Calculated properties

* trigonal SrPtTeO₆ (P312): HSE me* 2.46 m_e
* monoclinic NaLiB₁₂C₂ (Pm): GGA-PBEsol me* 0.33 m_e